Calculated properties

According to GGA-PBEsol, the neutral V_{Mg} defect (site 2 of 2) in MgO₃Zn₂ (Cm, monoclinic) (36-atom cell) has an average outward breathing displacement of the defect's nearest neighbours of 0.200 Å and a largest displacement of a host atom of 0.224 Å. According to GGA-PBE, the neutral V_{Ti} defect (site 3 of 4) in N₄Ti₇Zr (Amm2, orthorhombic) (24-atom cell) has an average outward breathing displacement of the defect's nearest neighbours of 0.075 Å and a largest displacement of a host atom of 0.100 Å. According to GGA-PBEsol, the neutral V_{N} defect (site 3 of 3) in Ga₂N₅Sc₃ (C2/m, monoclinic) (30-atom cell) has an average outward breathing displacement of the defect's nearest neighbours of 0.037 Å and a largest displacement of a host atom of 0.083 Å. At the PBE+D3(BJ) level, a neutral Se-on-S antisite (next to 3 Ti) in TiMoS2Se2 (P3m1) (24-atom cell) shows an average outward breathing displacement of the defect's nearest neighbours of 0.042 Å and a largest displacement of a host atom of 0.049 Å. According to r2SCAN meta-GGA, the neutral V_{As} defect in chalcopyrite As₂MgSi (32-atom cell) has an average outward breathing displacement of the defect's nearest neighbours of -0.191 Å and a largest displacement of a host atom of 0.291 Å. At the GGA-PBE level, the neutral V_{N} defect in β-GaN (32-atom cell) shows an average outward breathing displacement of the defect's nearest neighbours of -0.033 Å and a largest displacement of a host atom of 0.033 Å. At the r2SCAN meta-GGA level, a neutral Mg vacancy in MgSe2O5 (Pbcn) (32-atom cell) shows an average outward breathing displacement of the defect's nearest neighbours of 0.160 Å and a largest displacement of a host atom of 1.147 Å. At the GGA-PBEsol level, a neutral O vacancy in WO2 (Cmcm) (24-atom cell) shows an average outward breathing displacement of the defect's nearest neighbours of -0.090 Å and a largest displacement of a host atom of 0.392 Å. According to GGA-PBE, the neutral V_{N} defect (next to 6 Sc) in In₂N₅Sc₂Y (R3m, rhombohedral) (30-atom cell) has an average outward breathing displacement of the defect's nearest neighbours of 0.120 Å and a largest displacement of a host atom of 0.125 Å. According to GGA-PBEsol, the neutral V_{N} defect (next to 2 Mo, 3 Ta and 1 W) in MoN₃TaW (Pmn2₁, orthorhombic) (24-atom cell) has an average outward breathing displacement of the defect's nearest neighbours of -0.011 Å and a largest displacement of a host atom of 0.089 Å. According to GGA-PBE, the neutral V_{Co} defect in CoMoRu₂ (P4/mmm, tetragonal) (32-atom cell) has an average outward breathing displacement of the defect's nearest neighbours of -0.008 Å and a largest displacement of a host atom of 0.029 Å. According to GGA-PBE, the neutral V_{N} defect (site 1 of 4) in Mo₅N₈Nb₃ (Pmm2, orthorhombic) (32-atom cell) has an average outward breathing displacement of the defect's nearest neighbours of 0.012 Å and a largest displacement of a host atom of 0.060 Å. According to GGA-PBEsol, the neutral V_{Hg} defect (next to 1 S and 3 Se) in Hg₂S₂Se₃Zn₃ (Cm, monoclinic) (30-atom cell) has an average outward breathing displacement of the defect's nearest neighbours of -0.354 Å and a largest displacement of a host atom of 0.425 Å. According to GGA-PBE, the neutral V_{Ta} defect in rocksalt CTa (32-atom cell) has an average outward breathing displacement of the defect's nearest neighbours of 0.017 Å and a largest displacement of a host atom of 0.065 Å. According to GGA-PBE, the neutral Ir_{Au} defect in Ag₂AuIr (Pmm2, orthorhombic) (32-atom cell) has an average outward breathing displacement of the defect's nearest neighbours of -0.038 Å and a largest displacement of a host atom of 0.090 Å. According to PBE+D3(BJ), the neutral V_{Mo} defect in MoS₂Te₂W (P3m1, trigonal) (24-atom cell) has an average outward breathing displacement of the defect's nearest neighbours of -0.059 Å and a largest displacement of a host atom of 0.141 Å.